r2SCAN with spin–orbit coupling gives MnP-type PdSi (remark: not checked against measurements) a squared Drude plasma frequency (ħω_p)² along a of 37.1 eV², a (ħω_p,b)² of 27.2 eV² and a ħ²ω_p² (Drude, E ∥ c) of 24.2 eV².

r2SCAN gives epsilon1-Cu3Ge (a < b setting) (remark: not checked against measurements) a squared Drude plasma frequency (ħω_p)² along a of 59.6 eV², a (ħω_p,b)² of 49.4 eV² and a ħ²ω_p² (Drude, E ∥ c) of 41.3 eV².

r2SCAN with spin–orbit coupling gives Heusler Ga2LiRh (remark: not checked against measurements) a squared intraband plasma frequency in energy units, ħ²ω_p² of 56.2 eV².

RPBE predicts that Ga2LiRu [Fm-3m, No. 225] (remark: not checked against measurements) has a squared intraband plasma frequency in energy units, ħ²ω_p² of 40.6 eV².